HSE06 hybrid DFT predicts that ZnNdSbO (P4/nmm, No. 129) has a volume of 20.9 Å³ per atom.
r2SCAN meta-GGA predicts that Zn$_{7}$RhO$_{16}$ (P-1, No. 2) has a computed band gap of 0.91 eV.
r²SCAN+rVV10 predicts that Pt$_{2}$AgSe$_{4}$ (Fd-3m, No. 227) has a shear modulus of 15 GPa and a Young's modulus of 42 GPa.
r2SCAN meta-GGA predicts that Ba6SrZr(BO3)6 (R-3) has a net moment of 0.00 μB per atom.
r2SCAN meta-GGA gives Ni$_{3}$Si$_{4}$ (Pnma, No. 62) a computed band gap of 0.00 eV.
r²SCAN+rVV10 predicts that the (10-2) surface of InNb3O9 (P21) has a semilocal electron affinity of 4.78 eV and a semilocal ionisation energy of 8.02 eV.
r2SCAN meta-GGA gives a (111)-oriented surface of AgSc$_{2}$S (Cmcm, No. 63) a work function of 3.38 eV.
r²SCAN+U gives the (100) surface of ZrV2O7 (Pa-3) (on: cation) an adsorption energy of H2O on a metal or metalloid ion of -1.02 eV, an adsorption energy of NH3 on a metal or metalloid ion of -1.34 eV and an adsorption energy of H2O on a metal or metalloid ion less that of NH3 of 0.32 eV.
r2SCAN meta-GGA gives MnZr$_{5}$Sb$_{2}$ (I4/mcm, No. 140) a largest atomic moment of 3.53 μB, a magnetisation of 0.00 T, a size of the spin polarisation at Fermi level of 0.00 % and a lead of parallel spins over the best other order of -39 meV per magnetic atom.
HSE06+D3 predicts that a neutral sulfur vacancy defect in Pb$_{3}$SrS$_{4}$ (R-3m, No. 166) (S-rich regime) has a defect formation energy of 2.65 eV.
r2SCAN meta-GGA predicts that the (301) surface of Pd8Se (I4/mmm) has a surface energy of 1.16 J/m².
DFT (PBEsol) gives FeSc$_{2}$Si$_{2}$ (C2/m, No. 12) a volume of 15.8 Å³ per atom.
r2SCAN meta-GGA predicts that Al$_{2}$Ni$_{5}$Fe (Pbam, No. 55) has a net moment of 0.51 μB per atom.
r2SCAN meta-GGA predicts that a (211)-oriented surface of RuInO$_{4}$ (I4$_{1}$md, No. 109) (remark: may be polar) has a surface energy of 1.24 J/m².
r2SCAN meta-GGA gives Co5Al4Si (P4/mmm) a density of 6.42 g/cm³, an energy above competing phases of 15 meV/atom, a cohesive energy of 4.79 eV/atom and a states at Fermi level of 0.31 per eV per atom.
PET-MAD gives the (111) surface of YCu2O4 (C2/c) an adsorption energy of whole H2 by a learned potential, which relaxed the structures of -0.40 eV.
r²SCAN+rVV10 gives Pb$_{4}$NaRb$_{3}$ (Cmcm, No. 63) a net moment of 0.00 μB per atom.
HSE06 hybrid DFT predicts that W$_{8}$Cu$_{4}$Y$_{3}$SbO$_{32}$ (C2, No. 5) (without spin polarization) has a computed band gap of 2.36 eV.
r2SCAN meta-GGA predicts that ZnTa$_{4}$B (P4/nbm, No. 125) has a volume of 15.0 Å³ per atom.
r2SCAN meta-GGA gives a (0001)-oriented surface of Nb$_{3}$C$_{2}$ (R-3m, No. 166) a work function of 4.57 eV.
r²SCANh predicts that Cu8Ga7AsO16 (C2/m) has a volume of 11.1 Å³ per atom.
r²SCAN+rVV10 predicts that the (010) surface of TlHP2O7 (P21/c) has a surface energy of 0.62 J/m².
r²SCAN+rVV10 gives Sn2AlTbO7 (P21/c, #14) an elongation of the equilibrium shape of 1.03, a flatness of the equilibrium shape of 1.14, a share of the equilibrium shape on its main form of face of 17 %, a mean surface energy of the equilibrium shape of 1.40 J/m², a formation energy of a 5 nm particle of -2.465 eV per atom and a sphericity of the equilibrium shape of 0.93.
r2SCAN meta-GGA predicts that In$_{2}$Ca$_{3}$O$_{6}$ (Pbam, No. 55) has a computed band gap of 2.39 eV.
r2SCAN meta-GGA gives Ru$_{2}$LiO$_{6}$ (P4$_{2}$/mnm, No. 136) a net moment of 0.00 μB per atom.
r2SCAN meta-GGA gives NiPrGe (I4$_{1}$md, No. 109) a mean energy of a set of vacancies of 2.03 eV.
r2SCAN meta-GGA predicts that MgBaO$_{2}$ (Cmcm, No. 63) (remark: no self-trapped carrier was found) has an electron self-trapping energy of 0.00 eV and a self-trapping energy of an electron on a metal or metalloid of 0.00 eV.
RPBE predicts that a (111)-oriented surface of Cu$_{3}$As (Pm-3m, No. 221) has an adsorption energy of H by RPBE of -0.26 eV, an adsorption energy of O by RPBE of 1.07 eV and an adsorption energy of H less that of O by RPBE of -1.32 eV.
r2SCAN meta-GGA gives CdAg$_{3}$Sr$_{4}$ (Pmm2, No. 25) a density of 5.00 g/cm³, an energy above competing phases of 6 meV/atom, a cohesive energy of 2.40 eV/atom and a states at Fermi level of 0.57 per eV per atom.
r²SCAN+rVV10 gives MgCa$_{3}$S$_{4}$ (P4/mmm, No. 123) a volume of 21.6 Å³ per atom.
r2SCAN meta-GGA predicts that silver in an interstitial position in CdMgO$_{2}$ (R-3m, No. 166) (remark: may include the filling of a band) has a binding energy of one added Ag atom of -6.60 eV.
r²SCAN+U predicts that Ni$_{3}$LiNa$_{2}$O$_{6}$ (P-1, No. 2) has a volume of 9.4 Å³ per atom.